Computed values

At the scalar-relativistic CCSD(T) level, the scandium–yttrium neutral-atom pair in isolation (zero of energy at infinitely separated atoms, lowest electronic state obtained) (remark: not checked against measurements; less sure, as one determinant describes the pair poorly) shows an interaction energy at a separation of 2.4 Å of -0.022 eV.
According to scalar-relativistic Hartree-Fock, the cadmium–barium neutral-atom pair in isolation (zero of energy at infinitely separated atoms, lowest electronic state obtained) (remark: not checked against measurements) has an interaction energy at a separation of 2.4 Å of 3.590 eV, an interaction energy at a separation of 2.6 Å of 2.192 eV, an interaction energy at a separation of 2.8 Å of 1.361 eV, an interaction energy at a separation of 3 Å of 0.893 eV, an interaction energy at a separation of 3.25 Å of 0.625 eV and an interaction energy at a separation of 3.5 Å of 0.400 eV.
At the scalar-relativistic MP2 level, the strontium–tungsten neutral-atom pair in isolation (zero of energy at infinitely separated atoms, lowest electronic state obtained) (remark: not checked against measurements; lacks spin-orbit coupling, which matters here) shows an interaction energy at a separation of 1.8 Å of 6.009 eV, an interaction energy at a separation of 2 Å of 2.572 eV, an interaction energy at a separation of 2.4 Å of 0.374 eV, an interaction energy at a separation of 2.6 Å of -0.425 eV and an interaction energy at a separation of 2.8 Å of -0.781 eV.
According to scalar-relativistic Hartree-Fock, the helium–krypton neutral-atom pair in isolation (zero of energy at infinitely separated atoms, lowest electronic state obtained) (remark: the same calculation in r2SCAN missed its lab check on noble gases' repulsion below 80 eV) has an interaction energy at a separation of 0.07 Å of 8678.7 eV, an interaction energy at a separation of 0.1 Å of 5088.4 eV, an interaction energy at a separation of 0.125 Å of 3543.4 eV, an interaction energy at a separation of 0.15 Å of 2574.2 eV, an interaction energy at a separation of 0.2 Å of 1477.6 eV and an interaction energy at a separation of 0.25 Å of 928.5 eV.
At the scalar-relativistic ωB97M-V level, the calcium–scandium neutral-atom pair in isolation (zero of energy at infinitely separated atoms, lowest electronic state obtained) (remark: not checked against measurements) shows an interaction energy at a separation of 0.2 Å of 8123.5 eV, an interaction energy at a separation of 0.25 Å of 5186.6 eV, an interaction energy at a separation of 0.3 Å of 3414.8 eV, an interaction energy at a separation of 0.35 Å of 2340.5 eV, an interaction energy at a separation of 0.4 Å of 1654.1 eV and an interaction energy at a separation of 0.45 Å of 1200.8 eV.
According to scalar-relativistic CCSD(T), the manganese–cadmium neutral-atom pair in isolation (zero of energy at infinitely separated atoms, lowest electronic state obtained) (remark: not checked against measurements) has an interaction energy at a separation of 1.4 Å of 30.91 eV, an interaction energy at a separation of 1.5 Å of 21.33 eV, an interaction energy at a separation of 1.6 Å of 14.78 eV, an interaction energy at a separation of 1.8 Å of 7.439 eV, an interaction energy at a separation of 2 Å of 3.707 eV and an interaction energy at a separation of 2.2 Å of 1.868 eV.
According to scalar-relativistic ωB97M-V, an isolated pair of neutral Cd and Os atoms (lowest electronic state found, relative to the separate atoms) (remark: not checked against measurements; lacks spin-orbit coupling, which matters here) has an interaction energy at a separation of 1.1 Å of 175.2 eV, an interaction energy at a separation of 1.2 Å of 114.3 eV, an interaction energy at a separation of 1.3 Å of 75.24 eV, an interaction energy at a separation of 1.4 Å of 50.02 eV, an interaction energy at a separation of 1.5 Å of 33.47 eV and an interaction energy at a separation of 1.6 Å of 22.53 eV.
At the scalar-relativistic CCSD(T) level, the isolated neutral K–K diatomic system (zero of energy at infinitely separated atoms, lowest electronic state obtained) (remark: not checked against measurements) shows an interaction energy at a separation of 0.5 Å of 843.9 eV, an interaction energy at a separation of 0.6 Å of 518.9 eV, an interaction energy at a separation of 0.7 Å of 339.8 eV, an interaction energy at a separation of 0.8 Å of 220.4 eV, an interaction energy at a separation of 0.9 Å of 143.7 eV and an interaction energy at a separation of 1 Å of 97.84 eV.
At the scalar-relativistic PBE0 level, the sulfur–cobalt neutral-atom pair in isolation (zero of energy at infinitely separated atoms, lowest electronic state obtained) (remark: not checked against measurements) shows an interaction energy at a separation of 1.8 Å of -3.033 eV.
At the scalar-relativistic MP2 level, an isolated pair of neutral Nb and W atoms (lowest electronic state found, relative to the separate atoms) (remark: not checked against measurements) shows an interaction energy at a separation of 0.4 Å of 6983.6 eV, an interaction energy at a separation of 0.45 Å of 4893.6 eV, an interaction energy at a separation of 0.5 Å of 3443.3 eV, an interaction energy at a separation of 0.6 Å of 1810.5 eV, an interaction energy at a separation of 0.7 Å of 1028.8 eV and an interaction energy at a separation of 0.8 Å of 604.2 eV.
According to scalar-relativistic CCSD(T), the chromium–xenon neutral-atom pair in isolation (zero of energy at infinitely separated atoms, lowest electronic state obtained) (remark: not checked against measurements; less sure, as one determinant describes the pair poorly) has an interaction energy at a separation of 0.4 Å of 3896.1 eV, an interaction energy at a separation of 1.6 Å of 18.00 eV and an interaction energy at a separation of 1.8 Å of 8.668 eV.
According to scalar-relativistic r²SCAN, the lithium–strontium neutral-atom pair in isolation (zero of energy at infinitely separated atoms, lowest electronic state obtained) (remark: not checked against measurements) has an interaction energy at a separation of 0.35 Å of 733.1 eV, an interaction energy at a separation of 0.4 Å of 537.1 eV, an interaction energy at a separation of 0.45 Å of 397.3 eV, an interaction energy at a separation of 0.5 Å of 298.0 eV, an interaction energy at a separation of 0.6 Å of 176.6 eV and an interaction energy at a separation of 0.7 Å of 112.3 eV.